Simulation summary

Task: estimate the MACE-MPA-0 (machine-learned potential) result for BaPbSr2Hf4O12 (I4/mmm) (remark: doubtful: the cell and its end members may not have kept one structure).
Answer: mixing enthalpy with respect to P4/mmm BaSrHf<sub>2</sub>O<sub>6</sub> and P4/mmm PbSrHf<sub>2</sub>O<sub>6</sub> -2.656 meV atom⁻¹